formula & symmetry & system & functional & remark & local spin population from Voronoi analysis [electrons] \\
\hline
diamond cubic Si & Fd-3m & Cu on Si's site, charge +1, spin 1, about C3v symmetry, nucleus: Cu with 4 Si at 2.35 to 2.42 Å, part of the defect and with the most spin & PBEsol on HSE06 geometries & the ground state is unsure & 0.284 \\
4H-SiC & - & magnesium substitutional on silicon (MgSi), 4H polytype, charge +1, spin 3/2, on the quasi-cubic site of Si, about C3v symmetry, nucleus: C with 4 Si at 1.88 to 1.90 Å, 2.93 Å from the atom with the most spin, mean of 3 alike & r2SCAN on HSE06 geometries & - & 0.054 \\